formula; system; method; remark; result
gas-phase reaction GeMe3(NEtMe) → GeMe3(NHMe) + C2H4; -; ωB97M(2)//PBE0-D3(BJ); not checked against measurements; enthalpy of reaction at 298 K 79.3 kJ mol⁻¹
gas-phase oxidative addition of Si2H6 to Rh(CH2CHCH2)(CO) to form Rh(CH2CHCH2)(SiH3)2(CO); -; r2SCAN-D4//ωB97X-D3(BJ); "the same calculation in ωB97M-V missed its lab check on transition metals' reaction enthalpies; the bond is only partly broken in the product"; ΔH_rxn at 298 K -189.4 kJ mol⁻¹
amorphous multicomponent oxide with In, Ga and Zn cations in a mole ratio of 2:2:1; "In atom (bonded to 6 O; 3.80 Å from the defect) at interstitial H (charge -1; as H on metal; nearest metals In at 1.9 Å, In at 2.0 Å, In at 2.8 Å, In at 3.1 Å and In at 3.4 Å)"; LAK on r2SCAN geometries; "such values missed their lab check, which had only other elements; a learned potential made the glass; usually not the lowest form at this charge"; C_Q (e²qQ/h) of ¹¹⁵In -177 MHz
reaction Mo((CH3)3CNH)(NH2)* → Mo((CH3)3CNH2)(NH)* on Mo/N-terminated β-Mo2N(001); -; harmonic transition-state theory on r2SCAN+rVV10//rev-vdW-DF2; the same calculation in rev-vdW-DF2 missed its lab check on barriers; decadic logarithm of the backward rate coefficient in s⁻¹ at 300 °C 4.5
van der Waals stack of 3 MoS2 monolayers in AbA/BcB/AbA registry; site letters run upward through the stack, cations lowercase and anions uppercase; HSE06-D3(BJ) on r2SCAN+rVV10 geometries; not checked against measurements; "potential step (top vacuum minus bottom vacuum) 0.0 mV; out-of-plane polarization P_2D (positive upward) 0.000 pC/m"
gas-phase dissociative electron attachment e⁻ + Ge(OMe)4 → Ge(OMe)3 + OCH3⁻; -; B2GP-PLYP-D3(BJ)//ωB97X-D3(BJ); not checked against measurements; thermodynamic threshold energy at 0 K 2.42 eV
the gas-phase dissociation n-C6H14 → nBu + C2H5; parent molecule: hexane; B2GP-PLYP-D3(BJ)//ωB97X-D3(BJ); not checked against measurements; bond dissociation energy at 0 K 3.62 eV
amorphous multicomponent oxide with In, Ga and Zn cations in a mole ratio of 2:1:2; "Zn atom (bonded to 4 O; 3.57 Å from the defect) at an O vacancy holding one H (charge -1; as H on metal; the missing O was bonded to 3 In; nearest metals In at 2.1 Å, In at 2.1 Å, In at 2.2 Å, Ga at 3.3 Å and In at 3.3 Å)"; r2SCAN; "not checked against measurements; a learned potential made the glass; metals trap two of the electrons, and in HSE06 such forms are almost never as stable as charge +1; without the cell's charged background, about 0.2 eV higher per unit of positive charge; with the core hole its sign may differ"; "initial-state Zn 1s binding energy relative to the average for zinc in the defect-free film 0.11 eV; initial-state contribution to the Zn 1s binding energy shift, referenced to the same atom with no defect present 0.01 eV"
gaseous C2F5Cl⁺; doublet, cation of: chloropentafluoroethane; ωB97X-D3(BJ); -; "q_Hirshfeld per F atom 0.05 e; minimum Hirshfeld charge on a single C atom 0.23 e; maximum Hirshfeld atomic charge q_max(C) 0.32 e; Hirshfeld charge on Cl 0.23 e; Hirshfeld spin population per F atom 0.08; min. Hirshfeld spin on one C atom 0.21"
amorphous TiO2 with 4.1×10¹⁴ OH/cm²; "reaction O-H* + HfCl4 → O-HfCl3* + HCl at a full inhibitor layer of pyridine (bound by pyridine + H* → C5H6N*; 1.4 per nm²), surface cell area 1.46 nm²"; optB88-vdW//r2SCAN+rVV10; "not checked against measurements; from a constrained structure, not a true saddle; includes a rearrangement of the surface; one patch of a glass that a learned potential made; the reference layer relaxed to a lower form"; "energy of the transition state with respect to the separated reactants -1.19 eV; energy barrier with respect to the adsorbed state 0.43 eV; TS energy on the inhibited surface relative to that on the uninhibited surface, each at its best site 0.20 eV"
gas-phase protolysis MnCp2 + N2H4 → Mn(NH2NH)Cp + CpH; -; PBE0-D3(BJ)//ωB97X-D3(BJ); "the same calculation in ωB97M-V missed its lab check on activation energies; the saddle lies below the separated products; a ground state's spin is unsure"; activation enthalpy at 298 K (from separated reactants, sextet path) 57.0 kJ/mol
dangling bond of N3≡Ga• type near the Si3N4 interface with both polar faces of Al0.25Ga0.75N; in Al0.25Ga0.75N, 0.6 Å from the metal-polar Al0.25Ga0.75N(0001)/Si3N4 interface (no. 1); TASK; "one site in one model; a metastable level in HSE06; the defect moves or rebonds away from this site; the same calculation in HSE06 failed its lab check on Si and SiC"; thermodynamic charge-state transition energy (0/-1) from the valence band top of Al0.25Ga0.75N 2.07 eV